According to hybrid DFT (HSE06), MgV2O6 (P-31m) has a lattice constant a of 4.817 Å, a lattice constant c of 4.519 Å, a density of 4.062 g/cm³ and a mean distance to the nearest neighbour of 1.882 Å. At the DFT (PBEsol) level, BaVO2H (P4/mmm) shows a lattice constant a of 3.921 Å, a lattice constant c of 3.933 Å, a density of 6.076 g/cm³ and a mean distance to the nearest neighbour of 2.124 Å. According to r²SCAN+D3(BJ), Mo2Re2S5Te3 (P3m1) has a lattice constant a of 3.316 Å, a lattice constant c of 25.65 Å, a density of 7.527 g/cm³ and a mean distance to the nearest neighbour of 2.476 Å. At the DFT (r2SCAN) level, Ag2CuAlSe4 (I-4) (+1.2% uniaxial strain along [001]) shows a lattice constant a of 5.799 Å, a lattice constant c of 11.31 Å, a density of 5.432 g/cm³, a mean distance to the nearest neighbour of 2.439 Å, a shortest distance from Ag to its first shell of neighbours of 2.598 Å and a longest distance from Ag to its first shell of neighbours of 2.603 Å. At the DFT (PBEsol) level, Co5PtCu (I4mm) shows a lattice constant a of 2.577 Å, a lattice constant c of 23.92 Å, a density of 11.57 g/cm³, a mean distance to the nearest neighbour of 2.453 Å, a shortest distance from Pt to its first shell of neighbours of 2.577 Å and a longest distance from Pt to its first shell of neighbours of 2.647 Å. According to rev-vdW-DF2, Sn2HfF8 (C2/m) has a lattice constant a of 10.22 Å, a lattice constant b of 7.622 Å, a density of 5.034 g/cm³, a mean distance to the nearest neighbour of 2.069 Å, a β of the conventional cell of 108.0 ° and a shortest distance from Hf to its first shell of neighbours of 1.996 Å. At the hybrid DFT (HSE06) level, BeCuGaSe3 (Cc) (-1% biaxial strain in the (001) plane) shows a lattice constant a of 6.614 Å, a lattice constant b of 11.46 Å, a lattice constant c of 6.693 Å, a density of 5.257 g/cm³, a mean distance to the nearest neighbour of 2.269 Å and a shortest distance from Be to its first shell of neighbours of 2.181 Å. At the hybrid DFT (HSE06) level, MgSn3PbSe5 (Cm) (-0.5% uniaxial strain along [001]) shows a lattice constant a of 13.99 Å, a lattice constant b of 4.209 Å, a lattice constant c of 10.37 Å, a density of 6.140 g/cm³, a mean distance to the nearest neighbour of 2.837 Å and a shortest distance from Mg to its first shell of neighbours of 2.746 Å. According to hybrid DFT (HSE06), Hg3HfSe2Br6 (P21/c) has a lattice constant a of 7.167 Å, a lattice constant b of 7.813 Å, a lattice constant c of 13.72 Å, a density of 6.128 g/cm³, a mean distance to the nearest neighbour of 2.572 Å and a β of the conventional cell of 90.55 °. According to DFT (r2SCAN), Mn5FeCo6 (Cmmm) has a lattice constant a of 4.021 Å, a lattice constant b of 12.05 Å, a lattice constant c of 5.681 Å, a density of 8.252 g/cm³ and a mean distance to the nearest neighbour of 2.451 Å. According to DFT (r2SCAN), Ba4BiI5 (Immm) has a lattice constant a of 5.236 Å, a lattice constant b of 9.445 Å, a lattice constant c of 20.12 Å, a density of 4.648 g/cm³, a mean distance to the nearest neighbour of 3.491 Å and a longest distance from Bi to its first shell of neighbours of 3.597 Å. According to DFT (r2SCAN), Y8GaSb3Te4 (R-3m) has a lattice constant a of 8.720 Å, a lattice constant c of 21.45 Å, a density of 5.844 g/cm³ and a mean distance to the nearest neighbour of 3.013 Å.